DFT results

| Crystal | Space group | Functional | Screening wavenumber [Å⁻¹] |
|---|---|---|---|
| tetragonal tantalum(V) oxybromide | I4/mmm | a fit to the RPA's screening (on r2SCAN's bands) | 1.09 |
| monoclinic lithium aluminum fluoride (LiAl$_{2}$F$_{7}$) | C2/c | a fit to the RPA's screening (on r2SCAN's bands) | 1.51 |